{"compound": "MgS (100) covered by SiO2 (100) (I-42d)", "method": "r²SCAN+rVV10", "work of separation per unit area [J/m2]": 0.419, "closest atomic contact across the interface [angstrom]": 1.91, "interface dipole potential step ΔV [eV]": 0.771}
{"compound": "Pm-3m FeRh(100) on Fm-3m TaN(100)", "method": "r²SCAN+rVV10", "work of separation per unit area [J/m2]": 3.58, "closest atomic contact across the interface [angstrom]": 2.00, "contact potential across the interface [eV]": 0.972}